First-principles data

rhombohedral TaSTe (R3m, rhombohedral), two-dimensional crystal, thickness of 3 layers by r2SCAN → DOS within ~0.2 eV of EF 0.935 states/eV per atom
vacancy-ordered double perovskite Rb2WCl6 (Fm-3m, cubic) by PBEsol → DOS within ~0.2 eV of EF 1.137 states/eV per atom
tetragonal AgO (101) surface (P4_2/mmc, tetragonal), 5.6 Å thick layer by PBEsol → DOS within ~0.2 eV of EF 0.440 states/eV per atom
TiIrO4, (100) slab, ~10 Å thick ({110} of the parent tetragonal lattice), outermost O replaced by Se by r2SCAN → DOS within ~0.2 eV of EF 0.526 states/eV per atom
orthorhombic CoNiGeSi (010) surface (Pmn2_1, orthorhombic), 15.9 Å thick layer by PBE → DOS within ~0.2 eV of EF 0.666 states/eV per atom
Ba2IrO4, (001) slab, film thickness ~13 Å, plane indexed on the ordered lattice, Sr replacing the outermost Ba atoms by r2SCAN → DOS within ~0.2 eV of EF 0.519 states/eV per atom
GaSb, (100) slab, around 11 angstroms thick, outermost antimony swapped out for bismuth by LDA → DOS within ~0.2 eV of EF 0.338 states/eV per atom
Ba4Sr (I4/m) by PBE → DOS within ~0.2 eV of EF 1.222 states/eV per atom, Hill-averaged shear modulus GH 13.81 GPa, VRH-averaged elastic modulus E 33.01 GPa, C11 35.94 GPa, C12 7.09 GPa, C13 11.10 GPa
TaIrSi2 (Pmn21), (100) surface, 8.3 Å film by LDA → DOS within ~0.2 eV of EF 0.574 states/eV per atom
cubic RhSn (001) surface (P2_13, cubic), 7.7 Å thick layer by PBEsol → DOS within ~0.2 eV of EF 0.612 states/eV per atom
rhombohedral PtCu (10-11) surface (R-3m, rhombohedral), 6.9 Å thick layer by LDA → DOS within ~0.2 eV of EF 0.861 states/eV per atom
ε-Cu3Sn (100) surface (Pmmn, orthorhombic), 6.4 Å thick layer by PBEsol → DOS within ~0.2 eV of EF 0.385 states/eV per atom
monoclinic In2Al5 (100) surface (C2/m, monoclinic), 13.4 Å thick layer by PBE (remark: doubtful) → DOS within ~0.2 eV of EF 0.422 states/eV per atom
NbN, (10-10) slab, around 10 angstroms thick, outermost niobium swapped out for zirconium by PBEsol → DOS within ~0.2 eV of EF 0.358 states/eV per atom
PtIrGeSi (Pmn21), (100) surface, 3.6 Å film by PBEsol → DOS within ~0.2 eV of EF 0.452 states/eV per atom
PtAu, (110) slab, ~12 Å slab cut parallel to {100} of the cubic parent structure, with Pd occupying the outermost Au sites by PBE (remark: doubtful) → DOS within ~0.2 eV of EF 1.248 states/eV per atom
B1 YAs (001) surface, 17.5 Å thick layer by LDA → DOS within ~0.2 eV of EF 0.114 states/eV per atom
MoSi2-type Cr2Al (110) surface, 4.1 Å thick layer by LDA (remark: doubtful) → DOS within ~0.2 eV of EF 0.997 states/eV per atom
vulcanite (CuTe) (Pmmn, orthorhombic), two-dimensional crystal, 1 ML by PBE+D3(BJ) (remark: doubtful) → DOS within ~0.2 eV of EF 0.322 states/eV per atom
trigonal VPt3Se8 (P-3m1, trigonal), two-dimensional crystal, thickness of 2 layers by LDA → DOS within ~0.2 eV of EF 0.343 states/eV per atom, spin polarization near EF 71.12 %, largest on-site spin moment 1.566 μB
WMoO5 (Amm2), (010) surface, 3.7 Å film by vdW-DF2 → DOS within ~0.2 eV of EF 0.351 states/eV per atom
HfC, (110) slab, around 14 angstroms thick, outermost hafnium swapped out for niobium by LDA (remark: doubtful) → DOS within ~0.2 eV of EF 0.336 states/eV per atom
Ni2B (I4/mcm), (101) surface, 6.4 Å film by PBEsol → DOS within ~0.2 eV of EF 0.650 states/eV per atom
tetragonal TiAu4 (110) surface (I4/m, tetragonal), 9.1 Å thick layer by LDA → DOS within ~0.2 eV of EF 0.766 states/eV per atom